r2SCAN+rVV10 run on Y4SbPSe2 [P2/m] finished: volume-specific absorption cross-section σ_abs/V of a small sphere in H₂O (400–700 nm) = 12 μm²/μm³, volume-specific absorption cross-section σ_abs/V of a small sphere in H₂O (700–1350 nm) = 20 μm²/μm³
r2SCAN meta-GGA run on AuCu2Pt [Fm-3m] finished: volume-specific absorption cross-section σ_abs/V of a small sphere in H₂O (400–700 nm) = 23 μm²/μm³, volume-specific absorption cross-section σ_abs/V of a small sphere in H₂O (700–1350 nm) = 4.6 μm²/μm³
r2SCAN meta-GGA run on Sn2CuNiLa [P4/nmm] finished: volume-specific absorption cross-section σ_abs/V of a small sphere in H₂O (400–700 nm) = 17 μm²/μm³, volume-specific absorption cross-section σ_abs/V of a small sphere in H₂O (700–1350 nm) = 8.5 μm²/μm³
r2SCAN meta-GGA run on Pd8As2Se [C2/m] finished: volume-specific absorption cross-section σ_abs/V of a small sphere in H₂O (400–700 nm) = 18 μm²/μm³, volume-specific absorption cross-section σ_abs/V of a small sphere in H₂O (700–1350 nm) = 5.4 μm²/μm³
r2SCAN meta-GGA run on Sn3CuZr5 [P6_3/mcm] finished: volume-specific absorption cross-section σ_abs/V of a small sphere in H₂O (400–700 nm) = 14 μm²/μm³, volume-specific absorption cross-section σ_abs/V of a small sphere in H₂O (700–1350 nm) = 6.2 μm²/μm³
r2SCAN meta-GGA run on LiPdIn2 [Fm-3m] finished: volume-specific absorption cross-section σ_abs/V of a small sphere in H₂O (400–700 nm) = 13 μm²/μm³, volume-specific absorption cross-section σ_abs/V of a small sphere in H₂O (700–1350 nm) = 6.7 μm²/μm³
r2SCAN meta-GGA run on AuPd4Mg5 [P4/mmm] finished: volume-specific absorption cross-section σ_abs/V of a small sphere in H₂O (400–700 nm) = 27 μm²/μm³, volume-specific absorption cross-section σ_abs/V of a small sphere in H₂O (700–1350 nm) = 2.1 μm²/μm³
r2SCAN meta-GGA run on Ni4AlSi [Pmc21] finished: volume-specific absorption cross-section σ_abs/V of a small sphere in H₂O (400–700 nm) = 22 μm²/μm³, volume-specific absorption cross-section σ_abs/V of a small sphere in H₂O (700–1350 nm) = 4.6 μm²/μm³